## Ge substituting for Rh at the Σ5 (310)[001] symmetric tilt grain boundary in RhAl with the CsCl structure, substituting for Rh 1.3 Å from the boundary plane, one solute atom per 0.84 nm²
DFT-r2SCAN results
remark: not checked against measurements
impurity segregation energy with respect to a substitutional lattice site in bulk RhAl (negative if bound): -2.24 eV